First-principles data

[PET-MAD-S 1.6 (machine-learned potential)] titanium zirconium ruthenium nitride Ti2ZrRuN4 (space group P-6m2), P = 9 GPa: volume = 10.1 Å³ per atom
[MACE-MPA-0 (machine-learned potential)] Ru5RhPt2 (space group P3m1): volume = 14.4 Å³ per atom
[r²SCAN] calcium iron nickel silicide CaFeNiSi2 (space group I-4m2), biaxial ε∥ = -3%, (001) plane: volume = 14.5 Å³ per atom
[HSE] aluminum silver molybdenum oxide AlAgMo2O8 (space group P-3m1), same cell size and shape as ScAgMo2O8: calculated smallest direct gap = 4.922 eV
[r²SCAN] tantalum palladium silicide Ta3PdSi3 (space group C2/m): mean distance from the Ta site to its first shell of neighbours = 2.768 Å
[r²SCAN] lutetium niobium oxide LuNbO4 (space group P2/c), same cell size and shape as BiNbO4: mean distance to the nearest neighbour = 2.000 Å, mean distance from the Lu site to its 8 nearest neighbours = 2.466 Å
[r²SCAN] Zn4GeTeSe4 (space group I4/m): density = 6.359 g/cm³, mean distance to the nearest neighbour = 2.606 Å, lattice constant a = 8.562 Å, lattice constant c = 5.541 Å, mean distance from the Zn site to its 6 nearest neighbours = 2.723 Å
[r²SCAN] GaBP2 (space group P3m1), (11-20) in-plane biaxial strain of +1.6%, no out-of-plane cell relaxation: energy relative to the unstrained cell = 7.614 meV/atom, mean in-plane stress, positive in tension = 4.681 GPa